Crystal; Symmetry; Case; Functional; Remark; E_vac − E_F [eV]
Ga1 Ni5 Se2; -; two-dimensional structure; r²SCAN; -; 4.88
rhombohedral C1 N3 Ti2 V2(112̄0); R3̄m; 7.4 Å film; r²SCAN; -; 3.54
orthorhombic Mg3 N3 W1(0 0 1); Cmcm; 8.9 Å film; vdW-DF-cx; -; 2.98
triclinic Ag2 F6 Ga1 Pd1(1 1 0); P1̄; 6.5 Å film; LDA; -; 6.95
monoclinic Co1 Ru1 Si2(0 0 1); P2₁; 9.2 Å film; r²SCAN; doubtful; 4.46
NiTe; R3m; sheet, 1 layer; rVV10; doubtful; 4.73
tetragonal Ge1 Sb1 Ta1(1 0 0); P4/nmm; 9.3 Å film; HSE06; -; 4.48
Mg5 Zr4; -; thin film exposing the (101) face, about 8 Å thick ({103} on the underlying tetragonal axes), with Cd for the outermost Mg; r²SCAN; -; 3.89
orthorhombic O1 Sc2 Zr1(1 0 0); Cmmm; 4.8 Å film; HSE06; -; 3.44
tetragonal Ag2 Si2 Tb1(1 0 0); I4/mmm; 4.1 Å film; r²SCAN; -; 3.96
monoclinic Mn3 Na1 O6(0 1 0); C2/m; 16.9 Å film; r2SCAN+rVV10; -; 4.26
orthorhombic Cu1 F3 Na1(1 0 0); Pnma; 8.3 Å film; PBEsol; -; 6.25
Ge1 In1 S3; -; neutral missing In atom in a sheet, 30-atom cell; mBEEF; doubtful; 5.78
Pt1 Se4 V1; -; Nb substituting for vanadium in a sheet, 1 in 6; PBEsol; doubtful; 4.61
tetragonal Ag1 Cu9(1 1 0); P4/mmm; 5.5 Å film; r²SCAN; -; 4.62
CoAuSn4; -; (10-10) film, about 8 Å thick ({211} on the underlying cubic axes); r²SCAN; -; 4.47
PtAg; P-3m1; (10-10) surface, 9.6 Å film; HSE06; doubtful: the cells may differ in a second way, such as a distortion that only some of them made, so their differences needn't come from the stated change; 4.81
CmPd₃; -; thin film exposing the (111) face, about 7 Å thick, with Hf for the outermost Cm; HSE06; -; 4.61
CoSe2; Fd-3m; (001) surface, 9.6 Å film; v2-sregTM; -; 5.37
ZrMoSi; Pnma; (001) surface, 4.1 Å film; MS-B86bl; -; 4.03
orthorhombic Co3 Si1(1 0 0); Pmmn; 4.0 Å film; HSE06; doubtful; 4.43
Nb1 Ta10; -; thin film exposing the (001) face, about 7 Å thick ({510} on the underlying cubic axes); HSE06; -; 3.81
V3Cu; Cmmm; (010) surface, 5.8 Å film; PBEsol; -; 4.55
trigonal B1 Pt1(101̄0); P3̄m1; 13.3 Å film; PBEsol; doubtful; 5.49